## rock-salt PbTe (space group Fm-3m), Ti_Pb center, 1-in-16 replacement
DFT-LDA results
remark: doubtful: it includes the strain energy of another functional's geometry
ΔE_sub: 1.00 eV